Crystal & Case & Functional & Result \\
\hline
Nb(CH3)3Cl2 + SiCl2 → Nb(SiCl3)(CH3)3Cl (insertion, gas phase) & - & ωB97X-D3(BJ) & distance in the product between the formerly bonded Nb and Cl atoms 4.02 angstrom; Mayer bond order of the broken Nb-Cl bond in the product 0.03; Nb-Si distance in the product (new bond) 2.56 angstrom; Mayer bond order of the new Nb-Si bond in the product 0.94; Si-Cl distance in the product (new bond) 2.06 angstrom; Mayer bond order of the new Si-Cl bond in the product 1.16 \\
prereaction complex for the ligand exchange NbHCl4(g) + AlH3(g) → NbH2Cl3(g) + AlH2Cl(g) & spin-zero state & ωB97X-D3(BJ) & Nb–Cl separation for the bond that undergoes scission in the reaction 2.29 angstrom; Mayer bond index of the Nb-Cl bond that the reaction cleaves 1.18; Al–H separation for the bond that undergoes scission in the reaction 1.72 angstrom; Mayer bond index of the Al-H bond that the reaction cleaves 0.41; Nb–H distance (bond formed in the reaction) 1.88 angstrom; Nb-H Mayer bond order (bond formed by the reaction) 0.50 \\